Calculated properties

- low-density amorphous structure of InGaZnO₄ at 4.75 grams per cubic centimetre, In atom (neighbours O at 2.04, 2.05, 2.12, 2.22 and 2.30 Å; nearest metal Ga at 2.89 Å; 3.99 Å from the defect) at an O vacancy holding one H (charge 0; as H on metal; the missing O was bonded to 2 In and 1 Ga; nearest metals Ga at 1.8 Å, In at 2.0 Å, In at 3.0 Å, Zn at 3.1 Å and In at 3.8 Å): HSE06 on r2SCAN geometries (remark: a learned potential made the glass; this form is never the stable one in HSE06) atomic s spin population ρ_s in the PAW sphere -0.001 electrons, p-projected spin density integrated over the atomic PAW sphere -0.001 electrons, local d spin magnetization in the PAW sphere 0.000 electrons